Computed values

With r²SCAN, we obtain for the point defect Al(Sc) (q = 0) (site 1 of 2) in Al2 In1 N6 Sc3 [P2/m] (24-atom cell, from the pure elements) (remark: doubtful) a formation energy of 1.5 eV.
With HSE, we obtain for a (110) slab of Cu2 Ge1 Te4 Tl2 [Fmm2] (16.5 Å film) an ionization energy of 5.4 eV.